Simulation summary

We ran transition-state theory on rev-vdW-DF2//r²SCAN+rVV10 on the etch step (*O)3SiF + HF(g) → (*O)2SiF2 + *OH (HF breaking the Si-O back bond) on a-SiO2 with 4.1 F atoms/nm² (Si site with initial bond lengths Si-F 1.56 Å and Si-O 1.61, 1.62, 1.64 Å, breaking the 1.64 Å bond, 1.45 nm² cell) (remark: r2SCAN+rVV10 missed its lab check on barriers; one patch of a glass that a learned potential made; one site of one small amorphous model; the surface is metastable, as it has a lower form) and found that its log10 of the rate of crossing the barrier in s⁻¹ (from the gas at 1 Torr, per free site, 25 °C) is -12.2, its log10 of the rate of crossing the barrier in s⁻¹ (from the gas at 1 Torr, per free site, 250 °C) is -6.0, its log10 of the rate of crossing the barrier in s⁻¹ (from the gas at 1 Torr, per free site, 600 °C) is -2.6, its log10 of the rate constant of crossing the barrier in s⁻¹ (from the adsorbed state, 25 °C) is -6.7 and its log10 of the rate constant of crossing the barrier in s⁻¹ (from the adsorbed state, 250 °C) is 1.1.